{"formula": "ordered W0.75Mo0.25Si2", "sg": "P2/m, #10", "case": "niobium-for-tungsten substitution (NbW) (site 1 of 2), 1 in 6", "xc": "PBEsol", "substitution energy [eV]": -0.3}
{"formula": "LiC", "sg": "Immm, #71", "case": "aluminum-for-carbon substitution (AlC), under -1.5% of biaxial strain in the (100) plane, 1 in 16", "xc": "revPBE", "remark": "doubtful: it includes the strain energy of another functional's geometry", "substitution energy [eV]": 3.5}
{"formula": "CdSr3F8", "sg": "Pm-3m, #221", "case": "mercury-for-cadmium substitution (HgCd), 1 in 4", "xc": "PET-OMat-S (machine-learned potential)", "substitution energy [eV]": 2.3}
{"formula": "cubic CdTe", "case": "antimony-for-tellurium substitution (SbTe), 1 in 16", "xc": "PBE+D3", "substitution energy [eV]": 1.7}